Simulation summary

crystal; system; method; remark; result
H interstitial in 3:1:1 (In:Ga:Zn) amorphous In-Ga-Zn oxide; averaged over O sites with 3 In + 1 Zn neighbours; r2SCAN meta-GGA; "a learned potential made the glass; not checked against measurements"; energy offset from the mean O site, q = +1 0.03 eV
V_O defect in amorphous InGaZnO4 with a low density of 5.53 g/cm³; average over O sites having 3 In–O bonds; r2SCAN meta-GGA; "a learned potential made the glass; not checked against measurements"; energy offset from the mean O site, q = +2 -0.22 eV
H interstitial in 4:2:3 (In:Ga:Zn) amorphous In-Ga-Zn oxide; averaged over O sites coordinated by 2 In, 1 Ga and 1 Zn; r2SCAN meta-GGA; "a learned potential made the glass; not checked against measurements"; energy offset from the mean O site, q = +1 0.18 eV
an O vacancy in amorphous In-Ga-Zn oxide (In:Ga:Zn = 3:1:2); mean over O sites bonded to 3 In + 1 Zn; r2SCAN meta-GGA; "a learned potential made the glass; not checked against measurements"; energy offset from the mean O site, q = +2 -0.06 eV
V_O in a-In-Ga-O (In:Ga = 2:1); averaged over O sites with 2 In + 2 Ga neighbours; r2SCAN meta-GGA; "a learned potential made the glass; not checked against measurements"; energy offset from the mean O site, q = +2 -0.10 eV
an O vacancy in amorphous In-Ga-Zn oxide (In:Ga:Zn = 3:2:1); mean over O sites bonded to 3 In + 1 Ga; r2SCAN meta-GGA; "a learned potential made the glass; not checked against measurements"; energy offset from the mean O site, q = +2 -0.04 eV